First-principles data

With HSE06, we obtain for a V_Ga + 2H complex near the amorphous HfO2/amorphous InGa3Zn2O8 interface (3.0 Å into the amorphous InGa3Zn2O8 from interface 1) (remark: one site in one model; the passivant doesn't stay bonded at the defect; includes a wider rearrangement of the stack; an unsure charge correction; this method missed its lab check) a (+2/-1) charge transition level above the VBM of amorphous InGa3Zn2O8 of 1.85 eV.